Crystal; Symmetry; System; Functional; Longest center-to-vertex distance in the N coordination polyhedron [Å]; ε_zz (z normal to the (010) plane) [%]
scandium indium nitride (Sc₂InN₃); Immm; (010) in-plane biaxial strain of +1.6%; r²SCAN; 2.379; -1.159